DFT results

crystal; symmetry; functional; result
Ag2Mo2O5(SeO3)2; #15; DFT-r2SCAN; modulus of hydrostatic compression 47.1 GPa
Rh2SnTe; #14; DFT-HSE06; calculated Eg 0.00 eV